Calculated properties

low-density amorphous structure of InGaZnO4 at 5.53 grams per cubic centimetre, In atom (bonded to 4 O; to 5 O without the defect; 2.64 Å from the defect) at an O vacancy holding one H (charge +1; as H on metal; the missing O was bonded to 3 In and 1 Ga; nearest metals Ga at 1.9 Å, In at 2.2 Å, In at 2.4 Å, In at 2.6 Å and Zn at 3.3 Å) / r²SCAN (remark: such values missed their lab check, which had only other elements; a learned potential made the glass; includes a lasting rearrangement of the glass; the sign means little, as η is near 1) / ¹¹⁵In quadrupole coupling C_Q (eQV_zz/h): -185 MHz / asymmetry parameter of the nuclear quadrupole interaction: 0.90